Computed values

HSE06 gives trigonal HfMo2O8 (space group P-31c, no. 163) a theoretical minimum direct band gap of 4.79 eV.
HSE06 gives Ba(BrO3)2 (space group C2/c, no. 15) a theoretical minimum direct band gap of 6.20 eV, a crystal density of 3.85 g/cm3 and an energy relative to the most stable decomposition products of 186 meV/atom.
HSE06 predicts that Na2ZnNb(PO4)3 (space group Cc, no. 9) has a theoretical minimum direct band gap of 4.05 eV, a theoretical band gap with SOC of 4.03 eV, a crystal density of 3.34 g/cm3 and an energy relative to the most stable decomposition products of 53 meV/atom.
HSE06 gives LaCuZnP2 (space group P3m1) a theoretical minimum direct band gap of 1.34 eV and a theoretical band gap with SOC of 0.48 eV.
HSE06 predicts that Gd(OH)S (space group P21/m, no. 11) has a theoretical minimum direct band gap of 4.13 eV and a theoretical band gap with SOC of 3.68 eV.
HSE06 predicts that ordered inverse spinel MgIn2O4 (space group P4122, no. 91) has a theoretical minimum direct band gap of 3.08 eV and a theoretical band gap with SOC of 3.06 eV.
HSE06 gives H-LaBO3 (space group P21/m) a theoretical minimum direct band gap of 6.56 eV, a theoretical band gap with SOC of 6.23 eV, a crystal density of 5.11 g/cm3 and an energy relative to the most stable decomposition products of 10 meV/atom. In experiments on it, the density is 5.06 g/cm³ (high-temperature monoclinic, directly measured density).
HSE06 gives Y2SiO5 (space group C2/c, no. 15) a theoretical minimum direct band gap of 6.25 eV, a crystal density of 4.19 g/cm3 and an energy relative to the most stable decomposition products of 27 meV/atom. In experiments on Y2SiO5 (monoclinic C2/c), the density is 4.44 g/cm³ (single crystal).